Bi2Ta6O19 (P63/mcm, no. 193) by r2SCAN => elongation of the Wulff shape 1.2, Wulff shape flatness 1, area-weighted mean surface energy from the Wulff construction 0.973 J/m2, formation energy of a 5 nm nanoparticle -2.547 eV atom⁻¹
CoIr2Te6 (C2/m, no. 12) by r2SCAN => ΔE_f -0.3 eV atom⁻¹
Ca2TmGaSe5 (Cmc21), interstitial Cu by r2SCAN+rVV10 (remark: 4f moments left out) => single-atom copper binding energy in the host -1.94 eV, ΔV on adding one Cu atom 15.9 Å^3, change in total magnetic moment of the cell on adding one Cu atom 0.00 μB
TiAuAl2 (P4/mmm, no. 123) by r2SCAN => bulk modulus 137 GPa
PrZnSbO (P4/nmm, no. 129) by HSE06 => calculated density 6.73 g/cc, decomposition energy ΔE_d (compound minus competing phases) -66 meV atom⁻¹
Ag2SiTe2Se (100) surface (Cmc21, no. 36) by r2SCAN+rVV10 => IP 5.2 eV
monoclinic Nb6C5 (C2/m, no. 12), compare: mixture by PBEsol => E_g (PBEsol) 0.00 eV; vs experiment: Nb6C5 (phase not stated): band gap = 0 eV (a metal, no gap)
ordered Hf0.75Zr0.25C (Pm-3m, no. 221), neutral vacancy on the C sublattice, C-rich conditions by PBEsol => energy of formation 1.1 eV
CrZr7O16 (P1, no. 1) by r2SCAN => atomic volume 12 A^3/atom
BaAs2Se4 (P21/c) by r2SCAN+rVV10 => ΔE_f -0.8 eV atom⁻¹
LaNi3PdGa (10-1) surface (P2/m, no. 10), spin polarization neglected by r2SCAN => surface formation energy 1.7 J/m2
ScHf5 (P-62m, no. 189) by r2SCAN => shear modulus 61 GPa, E-modulus 153 GPa